At the GW (G₀W₀@HSE06) level, Au2BaSiTe3Se (P1) shows a calculated smallest valence-to-conduction band gap at the same k-point of 1.631 eV.